DFT results

Q: What does r²SCAN on r²SCAN+rVV10 geometries give for a Br atom (in a molecule with no bond to the surface; bonded to Ti; one of 4 alike) of intact adsorbed TiBr4 on a-SiO2 with OH coverage of 4.1 nm⁻² (θ = 0.69 nm⁻²) (remark: one small patch, and a learned potential made the glass; the surface is metastable, as it has a lower form)?
A: The ground-state Bader charge of Br is -0.41 e, the atoms-in-molecules (AIM) charge on Br with the core vacancy present and its charge counted is 0.16 e, the Bader electron gain ΔN of the adsorbate in response to core ionization (overestimates the transferred charge) is 0.06 and the CLS_max − CLS_min for Br 3d5/2 over like atoms (initial state) is 0.18 eV.